Simulation summary

Compound	System	Theory	Remark	Result
bare Mo(110) slab	tris(tert-butoxy)(hydroxy)silane adsorbed on a full inhibitor layer of butanethiol (bound by BuSH → C4H9S* + ½ H2; 5.9 per nm²), 1.54 nm² surface unit cell	r²SCAN+rVV10	-	shortest distance from the molecule's H to an inhibitor's C 2.60 Å; height of the precursor's Si above the undisturbed layer's top heavy atom 3.1 Å; net Bader charge of the adsorbed molecule 0.00 e
bare TiN(100)	full inhibitor layer of 2,2,6,6-tetramethyl-3,5-heptanedione (enol) (bound by Hthd → C11H19O2* + ½ H2), 1.78 nm² cell, 1.7 molecules per nm²	r²SCAN+rVV10	-	mean length of the O-Ti bonds to the surface 1.97 Å; mean Bader charge of a molecule's largest adsorbed fragment -0.87 e; change in the cell's dipole moment from the uninhibited surface (positive if its positive end points outward) 0.23 e Å
bare Ru(0001) slab	reaction Hf(OtBu)4 → Hf(OtBu)3* + OtBu* (Hf(OtBu)4 = tetrakis(tert-butoxo)hafnium) at a full inhibitor layer of (dimethylamino)trimethylsilane (bound by SiMe3(NMe2) → SiC5H14N* + ½ H2; 1.9 per nm²), lateral cell area 1.57 nm², under 10 Pa of gas	transition-state theory on optB88-vdW//r²SCAN+rVV10	not checked against measurements; from a constrained structure, not a true saddle; the inhibitors move aside, over an unknown barrier; with estimated vibrations	log10 of the rate constant of the reaction from the adsorbed state in s⁻¹ (250 °C) -17.1
a-HfO2 with an OH site density of 6.7 sites/nm²	HfCl4 adsorbed on a full inhibitor layer of trichloro(propyl)silane (bound by Si(nPr)Cl3 + H* → SiC3H7Cl2* + HCl; 2.5 per nm²), less one molecule per cell,, 1.19 nm² surface unit cell	transition-state theory on r²SCAN+rVV10	not checked against measurements; one patch of a glass that a learned potential made; with estimated vibrations	Arrhenius activation energy of molecular desorption (250 °C) 1.88 eV; log10 of the prefactor of molecular desorption in s⁻¹ (250 °C) 18.4; log10 of the rate constant of molecular desorption in s⁻¹ (150 °C) -4.0; log10 of the rate constant of molecular desorption in s⁻¹ (250 °C) 0.3; log10 of the rate constant of molecular desorption in s⁻¹ (350 °C) 3.2
bare Cu(100)	reaction MoCl5 → MoCl4* + Cl* at a full inhibitor layer of butanethiol (bound by BuSH → C4H9S* + ½ H2; 5.9 per nm²), 1.01 nm² cell	rev-vdW-DF2//r²SCAN+rVV10	not checked against measurements; an unconfirmed saddle	transition-state energy (relative to the separated reactants) 1.10 eV; shift of the transition-state energy by the inhibitor (inhibited less uninhibited surface, each at its best site) 4.06 eV
methyl-terminated amorphous SiO2 with residual OH (2.8 Si-CH3 and 1.4 OH per nm²), a model of SiOCH	reaction O-H* + TiI4 → O-TiI3* + HI at a full inhibitor layer of (dimethylamino)trimethylsilane (bound by SiMe3(NMe2) + H* → SiC3H9* + C2H7N; 0.7 per nm²), lateral cell area 1.45 nm², under 10 Pa of gas	transition-state theory on r²SCAN+rVV10	not checked against measurements; one patch of a glass that a learned potential made; the slab may have a lower form; with estimated vibrations	log10 of the net rate per site in s⁻¹, ignoring competing reactions (250 °C) -4.8; log10 of the net rate per site in s⁻¹, ignoring competing reactions (400 °C) -3.8; log10 of the net rate per site in s⁻¹, ignoring competing reactions (550 °C) -3.2
amorphous MoO3 with 4.1 OH per nm² (a model of molybdenum's native oxide), carrying the product of MoOCl4 → MoOCl3* + Cl*	reaction MoOCl3* + H2 → MoHOCl2* + HCl, 1.46 nm² cell	rev-vdW-DF2//r²SCAN+rVV10	not checked against measurements; a higher saddle may lie on the way; a lower path may exist; one patch of a glass that a learned potential made; the precursor's own reaction is doubtful	activation barrier (from the adsorbed state) 1.37 eV; transition-state energy (relative to the separated reactants) 1.35 eV
amorphous RuO2 film on Ru(0001) bearing 3.8 OH/nm² (model of the native oxide on Ru)	reaction Ru(tmm)(CO)3 → Ru(tmm)(CO)2* + CO (Ru(tmm)(CO)3 = tricarbonyl(trimethylenemethane)ruthenium) at a full inhibitor layer of acetylacetone (enol) (bound by Hacac + OH* → C5H7O2* + H2O; 2.5 per nm²), 1.57 nm² surface unit cell	rev-vdW-DF2//r²SCAN+rVV10	not checked against measurements; from a constrained structure, not a true saddle; its electronic state is in doubt; one patch of a glass that a learned potential made; the constraint may raise the top; the true top may be higher	transition-state energy (relative to the separated reactants) 0.97 eV; activation barrier (from the adsorbed state) 1.80 eV; shift of the transition-state energy by the inhibitor (inhibited less uninhibited surface, each at its best site) 0.39 eV
bare W2N(001) isostructural with tetragonal β-Mo2N	MoO2Cl2 adsorbed on a full inhibitor layer of (dimethylamino)trimethylsilane (bound by SiMe3(NMe2) → SiC5H14N* + ½ H2; 2.0 per nm²), less one molecule per cell,, lateral cell area 1.46 nm², under 10 Pa of gas	transition-state theory on r²SCAN+rVV10	not checked against measurements; a better pose may have been missed; its electronic state is in doubt; the slab has a lower form; with estimated vibrations	log10 of the equilibrium fractional coverage by the intact molecule, ignoring reactions (400 °C) 0.0
Si0.5Ge0.5(100)-(2×1), with one H on each dimer atom	RuO4 adsorbed, 1.22 nm² cell, gas at 10 Pa	transition-state theory on HSE06-D3(BJ)//r²SCAN+rVV10	not checked against measurements; a lower, reacted state exists; one random arrangement of the alloy	log10 of the equilibrium fractional coverage by the intact molecule, ignoring reactions (250 °C) -8.0
bare W(110) slab	reaction PC8H19O3* → C8H18 + PHO3* at a full inhibitor layer of octylphosphonic acid (bound by OctPO3H2 → PC8H18O3* + ½ H2; 5.4 per nm²), 1.48 nm² surface unit cell	r²SCAN+rVV10	this method missed its lab check on layers' densities and losses	activation barrier 1.91 eV
amorphous WO3 with 4.1 OH per nm² (a model of tungsten's native oxide), carrying the product of Mo(PhEt)2 → Mo(PhEt)* + PhEt	H2 adsorbed, lateral cell area 1.46 nm², under 10 Pa of gas	transition-state theory on HSE06-D3(BJ)//r²SCAN+rVV10	not checked against measurements; one patch of a glass that a learned potential made; the precursor's own reaction is doubtful	log10 of the equilibrium fractional coverage by the intact molecule, ignoring reactions (250 °C) -7.6
wurtzite-type CoO(0001) surface with a bridging OH coverage of 5.7 nm⁻² (model of the native oxide of Co)	reaction C6H11O* + H2 → C6H12O + H* at a full inhibitor layer of 3-hexyne (bound by hexyne + H* → C6H11*; 2.8 per nm²), 1.40 nm² surface unit cell	rev-vdW-DF2//r²SCAN+rVV10	r2SCAN+rVV10 missed its lab check on layers' densities and losses; this method nearly closes the oxide's gap	activation barrier (from the adsorbed state) 0.98 eV; transition-state energy (relative to the separated reactants) 0.92 eV; reaction energy (from the separated reactants to the adsorbed products) 0.86 eV; reaction energy (from the separated reactants to the separated products) 1.50 eV; reaction energy (from the separated reactants to the separated products, with the surface annealed) 1.08 eV; desorption energy of the gaseous product 0.64 eV
Si(100)-(2×1), with one H on each dimer atom versus amorphous SiO2 with 4.1 OH per nm²	initial uptake of bis(tert-butylimido)bis(dimethylamido)molybdenum with no inhibitor, precursor at 10 Pa	transition-state theory on optB88-vdW//r²SCAN+rVV10 (no better than guessing on published processes)	r2SCAN+rVV10 missed its lab check on sticking probabilities; first steps on ideal surfaces, not a film's selectivity; one patch of a glass that a learned potential made; the limits are for a further step that takes 1 s or no time; the slab has a lower form; this approach missed its lab check on selectivity; uptake on H-terminated Si may be too high; uptake on SiO2 may be too high	lower limit of log10 of the uptake rate on H-terminated Si over that on SiO2 (150 °C) -3.9; lower limit of log10 of the uptake rate on H-terminated Si over that on SiO2 (250 °C) -4.3; lower limit of log10 of the uptake rate on H-terminated Si over that on SiO2 (350 °C) -4.6; upper limit of log10 of the uptake rate on H-terminated Si over that on SiO2 (150 °C) -2.1; upper limit of log10 of the uptake rate on H-terminated Si over that on SiO2 (250 °C) -2.9; upper limit of log10 of the uptake rate on H-terminated Si over that on SiO2 (350 °C) -3.4
hydroxylated rutile SnO2(110), with 4.7 terminal OH and 4.7 bridging OH per nm²	reaction O-[C3H9Si]* + MoO2Cl2 → O-MoOCl2(O[C3H9Si])* at a full inhibitor layer of (dimethylamino)trimethylsilane (bound by SiMe3(NMe2) + H* → SiC3H9* + C2H7N; 2.3 per nm²), less one molecule per cell,, 1.29 nm² cell	HSE06-D3(BJ)//r²SCAN+rVV10	not checked against measurements; sensitive to the slab's thickness	reaction energy (from the separated reactants to the adsorbed products) -0.90 eV
amorphous Al2O3 with 7.2 OH per nm²	reaction SiMe2Cl2 → SiMe2Cl* + Cl* (with one of the surface's OH pulled off it and onto the Si in the product's settled form, so that the unit has no bond to the surface; SiMe2Cl2 = dichlorodimethylsilane), 1.11 nm² cell, gas at 10 Pa	transition-state theory on HSE06-D3(BJ)//r²SCAN+rVV10	r2SCAN+rVV10 missed its lab check on sticking probabilities; a lower path may exist; a product has no bond to the surface, and might desorb; one patch of a glass that a learned potential made; the product can fall back, so it assumes a further step that takes 1 s; the slab has a lower form; with estimated vibrations	log10 of the net rate per site in s⁻¹, ignoring competing reactions (150 °C) -4.0; log10 of the net rate per site in s⁻¹, ignoring competing reactions (250 °C) -3.4; log10 of the net rate per site in s⁻¹, ignoring competing reactions (350 °C) -3.0; log10 of the net rate per site in s⁻¹, ignoring competing reactions (450 °C) -3.5
non-crystalline Si3N4 with 4.3 surface NH2 and 4.3 surface NH per square nanometer	reaction N-H* + HfCl4 → N-HfCl3* + HCl at a full inhibitor layer of octylphosphonic acid (bound by OctPO3H2 + NH2* → PC8H18O3* + NH3; 4.3 per nm²), lateral cell area 1.16 nm², under 10 Pa of gas	transition-state theory on rev-vdW-DF2//r²SCAN+rVV10	not checked against measurements; from a constrained structure, not a true saddle; its edge-sharing tetrahedra may be unusually reactive; one patch of a glass that a learned potential made; the slab has a lower form; with estimated vibrations	log10 of the rate constant of the reaction from the adsorbed state in s⁻¹ (250 °C) -25.6
bare Co(0001) slab	reaction C2H5O* → C2H5* + O* at a full inhibitor layer of ethanol (bound by EtOH → C2H5O* + ½ H2; 5.4 per nm²), 1.47 nm² surface unit cell	transition-state theory on r²SCAN+rVV10	this method missed its lab check on layers' densities and losses; the loss may only thin the layer; the product can fall back, so it assumes a further step that takes 1 s; the products may lie far above their lowest places; with estimated vibrations	log10 of the net rate per site in s⁻¹, ignoring competing reactions (150 °C) -3.2; log10 of the net rate per site in s⁻¹, ignoring competing reactions (250 °C) -2.0; log10 of the net rate per site in s⁻¹, ignoring competing reactions (350 °C) -1.7; log10 of the net rate per site in s⁻¹, ignoring competing reactions (450 °C) -1.5
Si(100)-(2×1), with one OH and one H on each dimer, and every OH on the same side of the row	reaction O-H* + HfCp(NMe2)3 → O-Hf(C5H5)(NMe2)2* + HNMe2 (HfCp(NMe2)3 = (cyclopentadienyl)tris(dimethylamido)hafnium), 1.18 nm² cell	r²SCAN+rVV10	this method missed its lab check on barriers	activation barrier (from the adsorbed state) 0.03 eV; transition-state energy (relative to the separated reactants) -0.96 eV
hydroxylated w-ZnO(0001) with 5.6 bridging OH nm⁻²	HfCl4 adsorbed on a full inhibitor layer of (dimethylamino)trimethylsilane (bound by SiMe3(NMe2) + H* → SiC3H9* + C2H7N; 2.8 per nm²), less one molecule per cell,, 1.44 nm² surface unit cell	transition-state theory on ωB97M-V//r²SCAN+rVV10	not checked against measurements; the polar slab has an unscreened field; with estimated vibrations	Arrhenius activation energy of molecular desorption (250 °C) 3.72 eV; log10 of the rate constant of molecular desorption in s⁻¹ (150 °C) -26.3; log10 of the rate constant of molecular desorption in s⁻¹ (250 °C) -17.9; log10 of the rate constant of molecular desorption in s⁻¹ (350 °C) -12.1
clean NiAl(110)	reaction [C4H9S]* + Hf(NMe2)4 → NMe2* + [C4H9S]Hf(NMe2)3 (Hf(NMe2)4 = tetrakis(dimethylamido)hafnium) at a full inhibitor layer of butanethiol (bound by BuSH → C4H9S* + ½ H2; 6.5 per nm²), lateral cell area 0.92 nm², under 10 Pa of gas	transition-state theory on r²SCAN+rVV10	not checked against measurements; a by-product's leaving isn't counted; a higher saddle may lie on the way; a surface atom is drawn up, over an unknown barrier; an inhibitor lifts off the surface, over an unknown barrier; crowded by its periodic images; from a constrained structure, not a true saddle; includes a rearrangement of the surface; the products lie above the transition state; the separated products may be too high; the top may be a constrained point on the way into the layer; with estimated vibrations	log10 of the net rate per site in s⁻¹, ignoring competing reactions (150 °C) -36.4; log10 of the net rate per site in s⁻¹, ignoring competing reactions (250 °C) -28.9; log10 of the net rate per site in s⁻¹, ignoring competing reactions (350 °C) -24.5
amorphous TiO2 with 4.1 OH per nm², carrying the product of Mo(C6H6)2 → Mo(C6H6)* + C6H6	reaction Mo(C6H6)* + H2 → MoH(C6H6)* + H* (with that H on an atom that held the fragment), 1.46 nm² cell	HSE06-D3(BJ)//r²SCAN+rVV10	not checked against measurements; a lower path may exist; its electronic state is in doubt; one patch of a glass that a learned potential made; the precursor's own reaction is doubtful; the reference surface relaxed to a lower form	transition-state energy (relative to the separated reactants) 1.13 eV
bare W-terminated (0001) WC	reaction Hf(NEtMe)4 → Hf(NEtMe)3* + NEtMe* (Hf(NEtMe)4 = tetrakis(ethylmethylamido)hafnium), 0.88 nm² surface unit cell	r²SCAN+rVV10	crowded by its periodic images	Bader charge of the reacting Hf atom at the transition state 2.15 e; Bader charge of the reacting N atom at the transition state -1.22 e
monoclinic ZrO2(-111), hydroxylated (4.5 bridging OH per nm²)	H2 adsorbed on a full inhibitor layer of ethanol (bound by EtOH + OH* → C2H5O* + H2O; 4.5 per nm²), lateral cell area 1.33 nm², under 10 Pa of gas	transition-state theory on optB88-vdW//r²SCAN+rVV10	r2SCAN+rVV10 missed its lab check on layers' densities and losses	log10 of the equilibrium fractional coverage by the intact molecule, ignoring reactions (250 °C) -7.9